DFT results

Calculations on P replacing Si complexed with a N interstitial in 4H-silicon carbide (4H polytype, charge +1, spin 1/2, on the quasi-cubic site of Si, about C1 symmetry) with r2SCAN on HSE06 geometries yield a total spin population on the C atoms of 0.82 electrons, a total spin population on the N atoms of 0.07 electrons, a total spin population on the P atoms of 0.01 electrons and a total spin population on the Si atoms of 0.10 electrons.
With DD-PBE0 on HSE06 geometries, we obtain for C on Si's site next to interstitial O in α-quartz SiO2 (P3221) (charge -1, spin 1/2, about C1 symmetry) (remark: this charge is never the stable one) a total spin population on the C atoms of 0.00 electrons, a total spin population on the O atoms of 1.02 electrons and a total spin population on the Si atoms of -0.02 electrons.